{"formula": "baddeleyite-type hafnium dioxide", "case": "rhenium dopant on a hafnium site, in its lowest form at each charge", "xc": "DD-r2SCAN", "remark": "not checked against measurements", "relaxation volume of the defect with charge -1, electron chemical potential at the VBM [Å^3]": 3.1, "relaxation volume for q = -1, E_F at the CBM [Å^3]": 1.9}
{"formula": "Si (silicon)", "case": "complex of a substitutional boron impurity and a substitutional tin impurity, in its lowest form at each charge", "xc": "HSE06", "relaxation volume of the defect with charge -1, electron chemical potential at the VBM [Å^3]": -6.0, "relaxation volume for q = -1, E_F at the CBM [Å^3]": -3.2, "∂E^f/∂ε_biax, (001) plane, tensile ε > 0, q = -1, E_F = VBM [meV/%]": 46, "strain derivative of the defect formation energy for uniaxial stress along [110] (tensile strain positive), charge state -1, E_F at the VBM, minimum over defect orientations [meV/%]": 17, "formation energy change per unit tensile strain under [110] uniaxial stress, highest value over orientations, q = -1, E_F at the valence band maximum [meV/%]": 27}
{"formula": "AlN (aluminum nitride)", "case": "complex of a magnesium dopant on an aluminum site and the hydrogen interstitial, in its lowest form at each charge", "xc": "HSEsol", "remark": "not checked against measurements", "relaxation volume of the defect with charge +1, electron chemical potential at the VBM [Å^3]": 7.1, "relaxation volume for q = +1, E_F at the CBM [Å^3]": 14.0, "∂E^f/∂ε_biax, (001) plane, tensile ε > 0, q = +1, E_F = VBM [meV/%]": -89, "strain derivative of the defect formation energy for uniaxial stress along [100] (tensile strain positive), charge state +1, E_F at the VBM, minimum over defect orientations [meV/%]": -57, "formation energy change per unit tensile strain under [100] uniaxial stress, highest value over orientations, q = +1, E_F at the valence band maximum [meV/%]": -19}
{"formula": "4H-silicon carbide", "sg": "No. 186", "case": "boron dopant on a silicon site, in its lowest form at each charge", "xc": "HSEsol", "remark": "not checked against measurements", "relaxation volume ΔV_rel of the 0 charge state [Å^3]": -4.6, "strain derivative of the formation energy in charge state 0 under tensile biaxial strain in the (001) plane [meV/%]": 119, "dE_f/dε for uniaxial stress ∥ [100] (ε > 0 in tension, q = 0, min. over orientations) [meV/%]": 42, "rate of change of the formation energy with uniaxial-stress tensile strain along [100], q = 0, highest value over orientations [meV/%]": 56}
{"formula": "bixbyite In2O3", "sg": "Ia-3", "case": "Be on In's site, in its lowest form at each charge", "xc": "r2SCAN", "remark": "not checked against measurements", "relaxation volume of the defect with charge -1, electron chemical potential at the VBM [Å^3]": -6.4, "relaxation volume for q = -1, E_F at the CBM [Å^3]": -11.8, "minimum dE_f/dε over defect orientations for biaxial tensile strain in the (001) plane, q = -1, E_F at the VBM [meV/%]": 41, "upper bound over defect orientations of the formation energy change per unit tensile biaxial strain in the (001) plane, charge -1, Fermi level at VBM [meV/%]": 98, "strain derivative of the defect formation energy for uniaxial stress along [110] (tensile strain positive), charge state -1, E_F at the VBM, minimum over defect orientations [meV/%]": -22, "formation energy change per unit tensile strain under [110] uniaxial stress, highest value over orientations, q = -1, E_F at the valence band maximum [meV/%]": 88}
{"formula": "rutile germanium oxide", "sg": "No. 136", "case": "complex of a titanium dopant on a germanium site and a vacant germanium site, in the lowest form on its migration path", "xc": "HSE06", "remark": "a rival form or path lies close; not checked against measurements", "relaxation volume of the defect with charge -4, electron chemical potential at the VBM [Å^3]": 14.8, "relaxation volume for q = -4, E_F at the CBM [Å^3]": -19.0}
{"formula": "GaN (gallium(III) nitride)", "case": "complex of a phosphorus dopant on a nitrogen site and a vacant nitrogen site, in its lowest form at each charge", "xc": "r2SCAN", "remark": "not checked against measurements", "relaxation volume of the defect with charge +1, electron chemical potential at the VBM [Å^3]": 13.3, "relaxation volume for q = +1, E_F at the CBM [Å^3]": 19.0, "∂E^f/∂ε_biax, (001) plane, tensile ε > 0, q = +1, E_F = VBM [meV/%]": -230, "strain derivative of the defect formation energy for uniaxial stress along [100] (tensile strain positive), charge state +1, E_F at the VBM, minimum over defect orientations [meV/%]": -107, "formation energy change per unit tensile strain under [100] uniaxial stress, highest value over orientations, q = +1, E_F at the valence band maximum [meV/%]": -43}
{"formula": "α-Al2O3", "sg": "R-3c", "case": "C on Al's site next to F on O's site, in its lowest form at each charge", "xc": "r2SCAN", "remark": "not checked against measurements", "relaxation volume of the defect with charge +2, electron chemical potential at the VBM [Å^3]": 3.2, "relaxation volume for q = +2, E_F at the CBM [Å^3]": 19.1, "∂E^f/∂ε_biax, (001) plane, tensile ε > 0, q = +2, E_F = VBM [meV/%]": 200, "strain derivative of the defect formation energy for uniaxial stress along [100] (tensile strain positive), charge state +2, E_F at the VBM, minimum over defect orientations [meV/%]": 63, "formation energy change per unit tensile strain under [100] uniaxial stress, highest value over orientations, q = +2, E_F at the valence band maximum [meV/%]": 86}
{"formula": "monoclinic gallia", "case": "carbon interstitial, in the lowest form on its migration path", "xc": "PBEsol", "remark": "a rival form or path lies close; not checked against measurements", "relaxation volume of the defect with charge +4, electron chemical potential at the VBM [Å^3]": 13.8, "relaxation volume for q = +4, E_F at the CBM [Å^3]": 43.0}
{"formula": "HfZrO4 (HZO)", "sg": "No. 7", "case": "complex of a vacant oxygen site and the hydrogen interstitial, an ordered alloy, in its lowest form at each charge", "xc": "r2SCAN", "remark": "not checked against measurements", "relaxation volume of the defect with charge -1, electron chemical potential at the VBM [Å^3]": 0.8, "relaxation volume for q = -1, E_F at the CBM [Å^3]": -1.3, "∂E^f/∂ε_biax, (001) plane, tensile ε > 0, q = -1, E_F = VBM [meV/%]": -49, "rate of change of formation energy with axial tensile strain, stress applied along [100] only, charge -1, electron chemical potential at the valence band maximum [meV/%]": 6}
{"formula": "ZnO (zinc(II) oxide)", "case": "complex of a vacant zinc site and the hydrogen interstitial, in its lowest form at each charge", "xc": "HSEsol", "remark": "not checked against measurements", "relaxation volume ΔV_rel of the 0 charge state [Å^3]": 0.8, "strain derivative of the formation energy in charge state 0 under tensile biaxial strain in the (001) plane [meV/%]": -8, "dE_f/dε for uniaxial stress ∥ [100] (ε > 0 in tension, q = 0, min. over orientations) [meV/%]": -13, "rate of change of the formation energy with uniaxial-stress tensile strain along [100], q = 0, highest value over orientations [meV/%]": 6}
{"formula": "monoclinic zirconium oxide", "sg": "No. 14", "case": "cobalt dopant on a zirconium site, in its lowest form at each charge", "xc": "DD-r2SCAN", "remark": "not checked against measurements", "relaxation volume ΔV_rel of the 0 charge state [Å^3]": -1.1}
{"formula": "Rh (metallic rhodium)", "case": "zinc–vacancy pair, in the lowest form on its migration path", "xc": "r2SCAN", "remark": "a rival form or path lies close; the same calculation in PBEsol missed its lab check", "defect relaxation volume [Å^3]": -4.8}
{"formula": "InGaZnO4", "sg": "P2/m", "case": "interstitial O, with its cations ordered, in its lowest form at each charge", "xc": "HSE06", "remark": "not checked against measurements", "relaxation volume of the defect with charge -2, electron chemical potential at the VBM [Å^3]": 6.0, "relaxation volume for q = -2, E_F at the CBM [Å^3]": -1.4, "∂E^f/∂ε_biax, (001) plane, tensile ε > 0, q = -2, E_F = VBM [meV/%]": -273, "rate of change of formation energy with axial tensile strain, stress applied along [100] only, charge -2, electron chemical potential at the valence band maximum [meV/%]": -60}
{"formula": "VSi2", "sg": "P6222", "case": "interstitial F", "xc": "r2SCAN", "point-defect relaxation volume from a 243-site supercell calculation [Å^3]": 15.2, "nearest defect atom–Si distance [angstrom]": 1.70, "Bader net charge of the fluorine atom forming the defect [e]": -0.97}
{"formula": "TiSi (titanium monosilicide)", "sg": "No. 62", "case": "germanium dopant on a titanium site", "xc": "r2SCAN", "point-defect relaxation volume from a 192-site supercell calculation [Å^3]": 6.3, "nearest defect atom–Si distance [angstrom]": 2.36, "off-center displacement of the Ge defect atom [angstrom]": 0.44, "Bader net charge of the germanium atom forming the defect [e]": -0.18}